Calculated properties

Calculations on Ti3GeO8 (space group Cmmm, No. 65) (-2.4% (010) biaxial strain) with PBE yield a computed min. direct gap of 1.600 eV.